First-principles data

Calculations on a neutral S interstitial in antifluorite Na2S (Fm-3m) (48-atom cell) with GGA-PBE yield a max. displacement of host atoms of 1.031 angstrom. Calculations on a Mg_Cu center in sulvanite-type Cu3TaS4 (1/12 substitution) with GGA-PBEsol (remark: doubtful) yield a cell spin magnetic moment of 0.410 μ_B and a highest spin magnetic moment among all atomic sites of 0.056 μ_B. With LDA, we obtain for a neutral Va_W center in ordered W0.5Mo0.5Se0.5Te1.5 (P3m1, trigonal) (periodic cell with 24 atoms) a cell spin magnetic moment of 0.000 μ_B and a highest spin magnetic moment among all atomic sites of 0.000 μ_B. With GGA-PBEsol, we obtain for the (11-20) surface of TiNbCN (R3m) (9.3 Å film) a theoretical band-gap energy of 0.0 eV.